PtTiNb2S8 (P3m1), at 1.5 GPa / r2SCAN+D3(BJ) / lattice constant a: 3.408 Å / lattice constant c: 22.19 Å / density: 5.100 g/cm³ / mean distance to the nearest neighbour: 2.430 Å / shortest distance from S to its first shell of neighbours: 2.357 Å / longest distance from S to its first shell of neighbours: 2.476 Å
cubic Xe (xenon) (Im-3m, no. 229), at p = 1.5 GPa / HSE06+D3 / lattice constant a: 4.706 Å / density: 4.184 g/cm³ / mean distance to the nearest neighbour: 4.076 Å / shortest distance from Xe to its first shell of neighbours: 4.076 Å / longest distance from Xe to its first shell of neighbours: 4.076 Å / change in volume: -28.46 % [measured: Xe (solid, Fm-3m) at ambient pressure: density = 3.78 g/cm³ (solid, cryogenic)]
rhombohedral CoIn2TiO6 (R3, no. 146), (0001) biaxial strain, ε = +0.75% / GGA-PBEsol / net moment: 0.3 μB per atom
4H-carborundum (P6_3mc, no. 186), +1.5% [1-100]/[11-20] shear strain / GFN1-xTB (tight binding) (remark: doubtful) / mean electron mass: 0.54 electron masses [measured: unstrained SiC (4H, P63mc): electron mass = 0.36 m_e (300 K)]
Fe10Si (C2/m), spins alternating (010) planes / mBEEF / net moment: 0.0 μB per atom
orthorhombic Fe13Ni (Amm2, no. 38), (100) biaxial strain, ε = +1.5% / GGA-PBEsol (remark: doubtful) / net moment: 0.1 μB per atom
hexagonal SrAgAl (P-62m, no. 189) / HSE / density of states within about 0.2 eV of the Fermi level: 0.467 states/eV per atom
NiAuPd3In (P-6m2) / AM05 / density of states within about 0.2 eV of the Fermi level: 0.502 states/eV per atom
monoclinic CsBrCl6 (C2/m, no. 12) / WC / hole mass (harmonic mean over directions): 1.209 m_e
Sr4SeTe3 (Cmmm), -2.4% uniaxial strain along [100] / r²SCAN / calculated smallest direct gap: 2.095 eV
tetragonal Ir2Ni4Ga2C (P4/mmm, no. 123) / MACE-MPA-0 (machine-learned potential) / bulk modulus: 191 GPa
tetragonal Ca4BiS2Cl (I4/mmm, no. 139) / r²SCAN / volume: 27 Å³ per atom